Computed values

| formula | functional | remark | result |
|---|---|---|---|
| P63/mcm Mn5Ge3(0001) on R-3m Sb2Te2Se(0001) | r2SCAN+rVV10 | this method failed a lab check: work of separation | work per unit area to separate the interface into two free surfaces 1.01 J/m2 |
| TmTl(110)/CaF2(110) junction | r2SCAN+rVV10 | this method failed a lab check: work of separation | work per unit area to separate the interface into two free surfaces 1.20 J/m2 |
| Fm-3m Pt(111) on Pna21 MgGeN2(100) | r2SCAN+rVV10 | this method failed a lab check: work of separation | work per unit area to separate the interface into two free surfaces 2.53 J/m2 |
| HoRh(110)/KCl(100) junction | r2SCAN+rVV10 | this method failed a lab check: work of separation | work per unit area to separate the interface into two free surfaces 0.47 J/m2 |
| Cmcm ScSi(001) on R-3m Bi2Te2Se(0001) | r2SCAN+rVV10 | this method failed a lab check: work of separation | work per unit area to separate the interface into two free surfaces 0.65 J/m2 |
| Fm-3m Pt(111) on P312 SrGeTeO6(0001) | r2SCAN+rVV10 | this method failed a lab check: work of separation | work per unit area to separate the interface into two free surfaces 0.48 J/m2 |
| Ti3InN(110)/hexagonal MoS2(0001) junction | r2SCAN+rVV10 | this method failed a lab check: work of separation | work per unit area to separate the interface into two free surfaces 2.20 J/m2 |
| MoP(10-11)/monoclinic Al2O3(100) junction | r2SCAN+rVV10 | this method failed a lab check: work of separation | work per unit area to separate the interface into two free surfaces 0.82 J/m2 |
| ZnF2(110) (rutile type)–Zr(0001) interface | r2SCAN+rVV10 | the interface didn't stay intact; this method failed its lab check | reversible work per unit area to separate the interface into two free surfaces 2.42 J/m2; adhesion energy Wad (capped at twice the metal's surface energy) 2.42 J/m2; wetting angle 76 deg |
| Al2O3(0001) (corundum structure)–Bi(0001) interface | r2SCAN+rVV10 | this method failed a lab check: a work of adhesion's change between two substrates | reversible work per unit area to separate the interface into two free surfaces 0.44 J/m2; adhesion energy Wad (capped at twice the metal's surface energy) 0.44 J/m2 |
| SrMg2Sb2(0001)/Ba2SnO4(001) junction | r2SCAN+rVV10 | - | work per unit area to separate the interface into two free surfaces 1.01 J/m2; shortest film–substrate distance 1.96 Å; interfacial dipole 2.69 eV |
| CoF2(100)/SnSe(100) (Pnma) junction | r2SCAN+rVV10 | - | work per unit area to separate the interface into two free surfaces 0.26 J/m2; shortest film–substrate distance 2.88 Å; interfacial dipole 0.09 eV |
| Pnma PtSi(011) on Fdd2 PtF4(110) | r2SCAN+rVV10 | this method failed a lab check: work of separation | work per unit area to separate the interface into two free surfaces 3.02 J/m2 |
| Fm-3m Cs2TeCl6(110) on C2/m SrBi2O4(100) | r2SCAN+rVV10 | - | work per unit area to separate the interface into two free surfaces 0.15 J/m2; shortest film–substrate distance 3.33 Å; interfacial dipole 0.09 eV |
| Ni2Si(100)/Ta3I7(001) junction | r2SCAN+rVV10 | this method failed a lab check: work of separation | work per unit area to separate the interface into two free surfaces 0.64 J/m2 |
| Al-ended Ti2AlC(0001) (211 MAX type)–TiN(001) interface | r2SCAN+rVV10 | - | reversible work per unit area to separate the interface into two free surfaces 1.48 J/m2; adhesion energy Wad (capped at twice the metal's surface energy) 1.48 J/m2; wetting angle 100 deg; interfacial spacing d 2.18 Å |